We ran DFT (r2SCAN) on Mn2Zn intermetallic (I4/mmm, No. 139) and found that its electric field gradient (EFG) V_zz at manganese nuclei is -0.79 ×10²¹ V/m², its EFG asymmetry (Mn) is 0.00, its Mn quadrupolar coupling constant C_Q (absolute value) is 6.32 MHz, its highest-frequency Mn NQR line is 1.90 MHz, its electric field gradient (EFG) V_zz at zinc nuclei is -0.29 ×10²¹ V/m² and its EFG asymmetry (Zn) is 0.00.
When Sr2AlSbSe5 (Cmc21) is calculated with r²SCAN+rVV10 shifted to the HSE06 gap, the long-wavelength index of refraction is 2.78, the electronic dielectric constant is 7.73, the real part of the complex refractive index at 589 nm is 3.22, the Δn (long-wavelength limit) is 0.151, the refractive-index anisotropy at 589 nm is 0.267 and the threshold energy for direct absorption of 1 per micrometer is 2.19 eV.